Ca5Cu2N4 [P4/ncc] by r2SCAN → density-of-states mass of conduction electrons 1.2 mₑ, effective DOS N_c (T = 300 K) 3.5e+19 per cm³, gap to the next-higher conduction band 0.00 eV, hole effective mass 6.9 mₑ, hole density-of-states effective mass 16 mₑ, effective density of states at the valence band edge at room temperature 1.6e+21 per cm³
Cu3LiS2 [Ibam] by r2SCAN → density-of-states mass of conduction electrons 0.28 mₑ, effective DOS N_c (T = 300 K) 3.8e+18 per cm³, gap to the next-higher conduction band 1.07 eV, hole effective mass 1.2 mₑ, hole density-of-states effective mass 1.6 mₑ, effective density of states at the valence band edge at room temperature 5e+19 per cm³
GaMgRhTi [F-43m] by r2SCAN → density-of-states mass of conduction electrons 3.6 mₑ, effective DOS N_c (T = 300 K) 1.7e+20 per cm³, gap to the next-higher conduction band 0.36 eV, hole effective mass 1.2 mₑ, hole density-of-states effective mass 5.9 mₑ, effective density of states at the valence band edge at room temperature 3.6e+20 per cm³
Cs2Li2O4Ti [P-1] by r2SCAN → density-of-states mass of conduction electrons 0.70 mₑ, effective DOS N_c (T = 300 K) 1.5e+19 per cm³, gap to the next-higher conduction band 0.46 eV, hole effective mass 6.5 mₑ, hole density-of-states effective mass 9.2 mₑ, effective density of states at the valence band edge at room temperature 7e+20 per cm³
Cs2GdHoSe4 [P-3m1] by r²SCAN+rVV10 → density-of-states mass of conduction electrons 1.0 mₑ, effective DOS N_c (T = 300 K) 2.6e+19 per cm³, separation between the lowest conduction band and the next one of the same spin 0.02 eV, hole effective mass 0.97 mₑ, hole density-of-states effective mass 2.9 mₑ, effective density of states at the valence band edge at room temperature 1.2e+20 per cm³
double perovskite MnNd2NiO6 by r²SCAN+U → density-of-states mass of conduction electrons 2.0 mₑ, effective DOS N_c (T = 300 K) 7e+19 per cm³, separation between the lowest conduction band and the next one of the same spin 0.00 eV, E_CBM(opposite spin) − E_CBM 0.96 eV, hole effective mass 1.2 mₑ, hole density-of-states effective mass 1.8 mₑ
C20H39N5O7 [P1] by r²SCAN+rVV10 → density-of-states mass of conduction electrons 12 mₑ, effective DOS N_c (T = 300 K) 9.8e+20 per cm³, gap to the next-higher conduction band 0.10 eV, hole effective mass 12 mₑ, hole density-of-states effective mass 6.9 mₑ, effective density of states at the valence band edge at room temperature 4.5e+20 per cm³
FH3O4S [Pnma] by r²SCAN+rVV10 → density-of-states mass of conduction electrons 0.57 mₑ, effective DOS N_c (T = 300 K) 1.1e+19 per cm³, gap to the next-higher conduction band 1.60 eV, hole effective mass 6.6 mₑ, hole density-of-states effective mass 9.5 mₑ, effective density of states at the valence band edge at room temperature 7.3e+20 per cm³
RbLiNpBr5 [C2/c] by r²SCAN+rVV10 → density-of-states mass of conduction electrons 22 mₑ, effective DOS N_c (T = 300 K) 2.5e+21 per cm³, separation between the lowest conduction band and the next one of the same spin 0.06 eV, hole effective mass 15 mₑ, hole density-of-states effective mass 13 mₑ, effective density of states at the valence band edge at room temperature 1.2e+21 per cm³
C16H10ClCuN5O [P-1] by r²SCAN+rVV10 → density-of-states mass of conduction electrons 2.9 mₑ, effective DOS N_c (T = 300 K) 1.3e+20 per cm³, separation between the lowest conduction band and the next one of the same spin 0.08 eV, hole density-of-states effective mass 15 mₑ, effective density of states at the valence band edge at room temperature 1.5e+21 per cm³, separation of the two highest valence bands in the VBM spin channel 0.16 eV
C3EuNa3O9 [Ama2] by r2SCAN → density-of-states mass of conduction electrons 7.8 mₑ, effective DOS N_c (T = 300 K) 5.4e+20 per cm³, separation between the lowest conduction band and the next one of the same spin 0.00 eV, E_CBM(opposite spin) − E_CBM 3.99 eV, hole effective mass 7.6 mₑ, hole density-of-states effective mass 3.7 mₑ
Ag3C6K2N6Na [P-31m] by r2SCAN → density-of-states mass of conduction electrons 0.80 mₑ, effective DOS N_c (T = 300 K) 1.8e+19 per cm³, gap to the next-higher conduction band 1.14 eV, hole effective mass 3.0 mₑ, hole density-of-states effective mass 5.2 mₑ, effective density of states at the valence band edge at room temperature 3e+20 per cm³
N6WZr3 [Cmc21] by r2SCAN → density-of-states mass of conduction electrons 1.7 mₑ, effective DOS N_c (T = 300 K) 5.8e+19 per cm³, gap to the next-higher conduction band 0.42 eV, hole effective mass 2.1 mₑ, hole density-of-states effective mass 4.2 mₑ, effective density of states at the valence band edge at room temperature 2.2e+20 per cm³
Br6TaTl [C2/c] by r²SCAN+rVV10 → density-of-states mass of conduction electrons 1.5 mₑ, effective DOS N_c (T = 300 K) 4.8e+19 per cm³, gap to the next-higher conduction band 0.14 eV, hole effective mass 1.6 mₑ, hole density-of-states effective mass 1.8 mₑ, effective density of states at the valence band edge at room temperature 6e+19 per cm³
AgCN3O2 [Pbcm] by r2SCAN → density-of-states mass of conduction electrons 3.6 mₑ, effective DOS N_c (T = 300 K) 1.7e+20 per cm³, gap to the next-higher conduction band 0.15 eV, hole effective mass 5.2 mₑ, hole density-of-states effective mass 6.7 mₑ, effective density of states at the valence band edge at room temperature 4.4e+20 per cm³
LaO12P2STa [Cc] by r2SCAN → density-of-states mass of conduction electrons 6.2 mₑ, effective DOS N_c (T = 300 K) 3.9e+20 per cm³, gap to the next-higher conduction band 0.10 eV, hole effective mass 5.0 mₑ, hole density-of-states effective mass 6.2 mₑ, effective density of states at the valence band edge at room temperature 3.9e+20 per cm³